DFT results

r2SCAN+rVV10 predicts that the reaction O-H* + O-Nb(NtBu)(NEt2)2* → (O)2Nb(NtBu)(NEt2)* + HNEt2 (later ligand exchange; following O-H* + Nb(NtBu)(NEt2)3 → O-Nb(NtBu)(NEt2)2* + HNEt2; the grafted Nb is bonded to one O of the surface) on amorphous SiO2 with a surface OH density of 4.1 nm⁻² (1.45 nm² supercell) (remark: one patch of a glass that a learned potential made; charges from the smooth valence density) has a Bader charge of the reacting O atom at the transition state of -1.53 e, a Bader charge of the reacting H atom at the transition state of 0.58 e, a Bader charge of the reacting Nb atom at the transition state of 2.35 e and a Bader charge of the reacting N atom at the transition state of -1.27 e.